compound & symmetry & case & functional & calculated largest spacing between adjacent energy levels near the Fermi level [eV] & calculated energy separation between the highest filled and lowest empty states [eV] \\
\hline
RbMg₂AsSe & I-4m2, #119 & at a (001) biaxial strain of -1%, indices referred to the ordered structure's axes & DFT (PBEsol) & 0.624 & 0.624 \\